Ni₁₀SiSn in No. 12; r2SCAN; mean distance from Sn to its 12 nearest neighbours 2.554 Å; mean distance from Si to its 12 nearest neighbours 2.492 Å